Q: What does r2SCAN+SOC give for a neutral Sb-on-P antisite (site 1 of 2) in monoclinic Ga7P2Sb5 (Cm) (42-atom supercell, referenced to the pure elements) (remark: doubtful: it includes the strain energy of another functional's geometry)?
A: The formation energy is 0.06 eV.

Task: estimate the PET-MAD-S 1.6 (machine-learned potential) result for a neutral P-site vacancy in monoclinic La3NPBi (P2_1/m) (24-atom supercell, referenced to the pure elements).
Answer: formation energy 4.03 eV

Task: estimate the r2SCAN+SOC result for a neutral Sc-site vacancy in tetragonal YScTe (P4/nmm) (24-atom supercell, referenced to the pure elements) (remark: doubtful: it includes the strain energy of another functional's geometry).
Answer: formation energy 0.09 eV

Q: What does PBEsol give for a neutral Cr vacancy in TaCrP (P31m) (27-atom cell, from the pure elements)?
A: The formation energy is 0.96 eV.

Task: estimate the r2SCAN+D3(BJ)-ATM result for a neutral P-site vacancy (site 3 of 3) in rhombohedral InGa6P7 (R3) (28-atom supercell, referenced to the pure elements).
Answer: formation energy 3.56 eV

Q: What does r²SCAN give for a neutral Zn-site vacancy in tetragonal Zr2AuZn (I4/mmm) (32-atom supercell, referenced to the pure elements)?
A: The formation energy is 1.87 eV.

Task: estimate the HSE06 result for a neutral Y-site vacancy (4-fold site) in rhombohedral SrCaY4S8 (R3m) (28-atom supercell, referenced to the pure elements) (remark: doubtful: the cells may differ in a second way, such as a distortion that only some of them made, so their differences needn't come from the stated change).
Answer: formation energy 8.14 eV

Task: estimate the PBEsol result for a neutral Mo vacancy in Ta2MoN3 (P-62m) (36-atom cell, from the pure elements).
Answer: formation energy 0.58 eV

Task: estimate the PBEsol result for a neutral Ru vacancy (next to 2 Co and 10 Ru) in Ru5Co (R32) (24-atom cell, Ru-rich).
Answer: formation energy 2.66 eV

Task: estimate the PET-OMAD-S (machine-learned potential) result for a neutral Te-site vacancy in rhombohedral La2PTe (R-3m) (28-atom supercell, referenced to the pure elements).
Answer: formation energy 3.02 eV

Task: estimate the SevenNet-l3i5+D3(BJ) (machine-learned potential) result for a neutral Ti interstitial in Hf3TiS4Se4 (P-3m1) (36-atom cell, from the pure elements).
Answer: formation energy -1.67 eV

Q: What does PBEsol give for a neutral Pt-site vacancy (next to 12 Pt) in cubic Pt7Sn (Fm-3m) (32-atom simulation cell, Pt-rich chemical potentials) (remark: doubtful)?
A: The formation energy is 1.44 eV.

Q: What does r²SCAN give for a neutral Pt-on-W antisite (next to 4 Ni and 8 W) in tetragonal W6PtNi (P4/mmm) (32-atom supercell, referenced to the pure elements)?
A: The formation energy is -0.92 eV.

Task: estimate the PET-OMat-S (machine-learned potential) result for neutral interstitial N in monoclinic Ta3WS7Se (Cm) (36-atom supercell, referenced to the pure elements) (remark: doubtful: it includes the strain energy of another functional's geometry).
Answer: formation energy 1.77 eV

Task: estimate the PET-MAD-S 1.6 (machine-learned potential) result for a neutral In-site vacancy (4-fold site) in tetragonal MgIn5Se8 (I-4m2) (28-atom supercell, referenced to the pure elements).
Answer: formation energy 0.98 eV

Q: What does HSE06 give for a neutral Ag-on-Na antisite (site 1 of 2) in rhombohedral Na2ScAgF6 (R3) (30-atom supercell, referenced to the pure elements) (remark: doubtful: it includes the strain energy of another functional's geometry)?
A: The formation energy is 3.81 eV.